Computed values

[DFT (LDA)] rhombohedral LaHfN2 in No. 166: D(E) averaged from about 0.2 eV below to about 0.2 eV above EF = 0.262 states/eV per atom, average band velocity magnitude at EF = 7.238 10⁵ m/s
[DFT (PBEsol)] rhombohedral HgCd4STe4 in No. 160: lowest zone-center optical phonon frequency (negative if imaginary) = 17.96 cm⁻¹